DFT results

crystal	symmetry	theory	remark	ΔH_f [eV/atom]	experiment
BaAu2InBi	I-4m2	DFT-r2SCAN	-	-0.58	-
AlIn8	No. 139	PET-MAD-S 1.6 (machine-learned potential)	-	0.06	-
Re6SiV5	No. 65	DFT-r2SCAN	-	-0.43	-
Hf3S4Se4Ti	No. 6	SevenNet-0+D3(BJ) (machine-learned potential)	-	-1.46	-
BaCaGe	No. 62	DFT-HSE06	-	-0.65	-
Ag2As2CaLi2	No. 166	r2SCAN-L	doubtful: it includes the strain energy of another functional's geometry	-0.65	-
SSc2Se2	No. 71	r2SCAN+rVV10	-	-2.06	-
HfWSi	Pnma	DFT (LDA)	doubtful: it includes the strain energy of another functional's geometry	-0.66	-
LuO3Y	No. 161	MS-PBEl	doubtful: it includes the strain energy of another functional's geometry	-3.51	-
PS2Ti2	No. 166	DFT-r2SCAN	doubtful: it includes the strain energy of another functional's geometry	-1.40	-
Ba3Fe2O9Pb	No. 164	TM	doubtful: it includes the strain energy of another functional's geometry	-1.99	-
AgCu2Al2	P4/mbm	PBEsol+D3	doubtful: it includes the strain energy of another functional's geometry	-0.16	-
ULa2O6	P-3m1	DFT-HSE06	-	-3.48	-
Ge5Si	No. 189	rev-vdW-DF2	doubtful: it includes the strain energy of another functional's geometry	0.03	-
Cd2Hg3S2Te3	No. 160	SCAN+rVV10	doubtful: it includes the strain energy of another functional's geometry	-0.31	-
BiSeCl (bismuth selenide chloride)	No. 62	DFT-PBEsol	-	-0.67	-
VCo2Ga3	P4/mmm	DFT-PBEsol	-	-0.28	-
Al4CoCu6Ni	No. 12	PET-OMat-S (machine-learned potential)	-	-0.02	-
NbO4Ti	No. 109	SevenNet-l3i5 (machine-learned potential)	-	-2.71	-
zinc metasilicate ilmenite	-	DFT-HSE06	-	-2.30	ZnSiO3 (phase not stated): formation enthalpy -1260 kJ/mol (298 K)
CaLa2Ru	No. 12	DFT-r2SCAN	-	-0.21	-
MgSe2Te2Zn3	No. 8	DFT-PBEsol	-	-0.59	-
B2CoNi	No. 26	DFT-HSE06	-	-0.13	-
Bi4CaLi8Sr	No. 10	DFT-PBEsol	-	-0.68	-